When perovskite CuSeO3 (temp. 300 K) is calculated with r²SCAN, the κ_L,a is 4.8 W m⁻¹ K⁻¹, the lattice thermal conductivity along [010] is 6.6 W m⁻¹ K⁻¹ and the c-axis lattice thermal conductivity is 4.3 W m⁻¹ K⁻¹.
We ran r²SCAN on orthorhombic Sn2Pd2NbSc in Pmn21 (temp. 600 K) and found that its lattice thermal conductivity κ_L is 5.0 W m⁻¹ K⁻¹, its lattice thermal conductivity κ_pure of isotopically pure material is 5.1 W m⁻¹ K⁻¹, its κ_ph with boundary scattering for 100 nm grains is 3.2 W m⁻¹ K⁻¹, its phonon thermal diffusivity is 2.5 mm²/s, its volumetric heat capacity at constant volume is 1.98 MJ/(m³ K) and its specific-heat-weighted anharmonic phonon linewidth in percent of frequency is 1.2.